Within HSE06@PBE, an ultrathin sheet of In6Te3SeS2 is found to have a calculated Eg^dir of 2.124 eV.
Within MS2, TiV2 (Fd-3m) (+0.75% uniaxial strain along [111]) is found to have a density of states N(E) averaged over approximately EF ± 0.2 eV of 2.687 states/eV per atom.
SnPbSSe (P3m1, No. 156) was studied in HSE06@PBE, where its calculated Eg^dir equals 1.068 eV.
Within DFT (PBEsol), RbI3 (I4/mmm) (remark: doubtful) is found to have a density of states N(E) averaged over approximately EF ± 0.2 eV of 0.746 states/eV per atom.